First-principles data

When Mg$_{2}$AuAg [Fm$\bar{3}$m, No. 225] (relaxed from I4/mmm) is calculated with OFR2, the E$_{form}$ is -0.41 eV atom⁻¹. We ran LAK on MgCd$_{4}$S$_{2}$Se$_{3}$ [Imm2, No. 44] (remark: doubtful: it includes the strain energy of another functional's geometry) and found that its E$_{form}$ is -0.99 eV atom⁻¹. When ScPd2Zn3 [P6/mmm] is calculated with DFT-r2SCAN, the E$_{form}$ is -0.60 eV atom⁻¹. We ran DFT-PBEsol on delafossite CuGaO2 [R-3m] and found that its E$_{form}$ is -1.41 eV atom⁻¹. We ran DFT-r2SCAN on Zr2AuB2 [Cmmm] and found that its E$_{form}$ is -0.82 eV atom⁻¹. We ran DFT-PBEsol on LaAgMg$_{5}$ [P4/mmm, No. 123] and found that its E$_{form}$ is -0.07 eV atom⁻¹. We ran PET-MAD-S 1.6 (machine-learned potential) on Hf4PtRh [P4/mmm] and found that its E$_{form}$ is -0.71 eV atom⁻¹. When CuAu$_{2}$NiIn [P3m1, No. 156] is calculated with DFT-r2SCAN, the E$_{form}$ is 0.13 eV atom⁻¹.